* Pbcn HfO₂ (101) slab in vacuum (12 cation layers), Miller indices referred to a 4.9 × 5.7 × 5.2 Å cell, clean surface: r2SCAN+rVV10 (remark: not checked against measurements) surface stress component parallel to the 5.71 Å lattice vector (positive = tensile) 3.18 N/m, τ_⊥ (surface stress normal to the 5.71 Å cell edge, tension positive) 5.73 N/m, shear surface stress along the 5.71 Å cell edge (absolute value) 0.13 N/m